formula, symmetry, system, theory, remark, ¹¹⁵In isotropic hyperfine constant [MHz], ¹¹⁵In anisotropic HF coupling A_aniso (A∥ = A_iso + 2A_aniso) [MHz]
c-In₂O₃, -, "molybdenum on the indium site (Mo_{In}), charge +1, spin 1, on the In site with 6 O at a mean 2.19 Å, about C2 symmetry, nucleus: In with 6 O at 2.17 to 2.26 Å, 3.82 Å from the atom with the most spin, mean of 2 alike", PBEsol on HSE06 geometries, the isotropic part lacks core polarization, 74.3, 0.68
cubic InP, No. 216, "phosphorus-phosphorus pair (P_{In}–P_{In}), charge +1, spin 1/2, about C1 symmetry, nucleus: In with 4 P at 2.54 to 2.59 Å, 6.42 Å from the atom with the most spin", DD-PBE0 on HSE06 geometries, this charge is never the stable one; the isotropic part lacks core polarization, 189, 8.39